Calculated properties

## C10H11ClO3 in Cc
r2SCAN + SOC results
r²SCAN energy gap with spin-orbit interaction: 4.20 eV

## TlVO2(TeO3) in Pna21
r2SCAN + SOC results
r²SCAN energy gap with spin-orbit interaction: 2.62 eV

## BiScIn$_2$S$_6$ (bismuth scandium indium sulfide) in P2$_1$/m, #11
r2SCAN + SOC results
r²SCAN energy gap with spin-orbit interaction: 1.76 eV

## BaSSe$_2$ in P$\bar{4}$2$_1$m, #113
r2SCAN + SOC results
r²SCAN energy gap with spin-orbit interaction: 1.26 eV

## F$_2$LiO$_2$V in P2$_1$/c, #14
r2SCAN + SOC results
r²SCAN energy gap with spin-orbit interaction: 2.57 eV

## Na6PoO6 in R-3
r2SCAN + SOC results
r²SCAN energy gap with spin-orbit interaction: 1.77 eV

## Ba$_4$PdP$_2$ (barium palladium phosphide) in I$\bar{4}$2d, #122
r2SCAN + SOC results
r²SCAN energy gap with spin-orbit interaction: 0.79 eV

## Rb3K3CaBr8 in R-3m
r2SCAN + SOC results
r²SCAN energy gap with spin-orbit interaction: 5.02 eV